Computed values

Within DFT-HSE06, a Si vacancy with added H near the interface of SiO2 on the polar faces of 4H-SiC (3.2 Å into the 4H-SiC from interface 1, the Si face, (0001), of 4H-SiC against SiO2) (remark: one site in one model; this method missed its lab check) is found to have a trap energy ET − EV for the -1/-2 transition, with EV of 4H-SiC of 2.05 eV and a trap energy ET − EV for the -2/-3 transition, with EV of 4H-SiC of 2.64 eV.